When substitutional Sn on the Al site (SnAl) (site 3 of 4) in Ru<sub>5</sub>Rh<sub>2</sub>Al<sub>7</sub> (P2/m, no. 10) (site fraction 1/14) is calculated with DFT-PBEsol, the density of states within about 0.4 eV of the Fermi energy is 0.575 states/eV per atom.
When Ir<sub>3</sub>Rh<sub>15</sub>Al<sub>16</sub>Ga<sub>2</sub> (C2/m, no. 12) (dopants on mutually distant sites) is calculated with DFT-PBEsol, the density of states within about 0.4 eV of the Fermi energy is 0.355 states/eV per atom and the E(pair) − E(isolated defects) is 0.003 eV.
When CaLaCd<sub>2</sub> (Fm-3m, no. 225) is calculated with AM05, the density of states within about 0.4 eV of the Fermi energy is 0.694 states/eV per atom.
We ran DFT-HSE06 on substitutional Mg on the Sc site (MgSc) (12-fold site) in Sc<sub>5</sub>Pd<sub>4</sub>Si<sub>6</sub> (C2/m, no. 12) (site fraction 1/10) and found that its density of states within about 0.4 eV of the Fermi energy is 0.239 states/eV per atom.
When MnPd<sub>14</sub>Au (P4/mmm, no. 123) is calculated with DFT-PBEsol, the density of states within about 0.4 eV of the Fermi energy is 1.418 states/eV per atom, the spin polarization near E<sub>F</sub> is 5.58 % and the maximum spin magnetic moment on a single atom is 3.977 μ_B.
When substitutional Ta on the Ti site (TaTi) (11-fold site) in Ti<sub>2</sub>As (P31m, no. 157) (site fraction 1/18) is calculated with r2SCAN+D3(BJ)+SOC, the density of states within about 0.4 eV of the Fermi energy is 0.834 states/eV per atom.
We ran DFT-r2SCAN on a neutral In-on-Au antisite (InAu) (site 2 of 6) in Au<sub>12</sub>AgIn<sub>3</sub> (Amm2, no. 38) (32-atom supercell) and found that its density of states within about 0.4 eV of the Fermi energy is 0.286 states/eV per atom.
We ran r2SCAN+D3(BJ) on a neutral Se vacancy (site 2 of 3) in Pt5S2Se3Te5 (P3m1) (60-atom cell) and found that its density of states within about 0.4 eV of the Fermi energy is 0.302 states/eV per atom.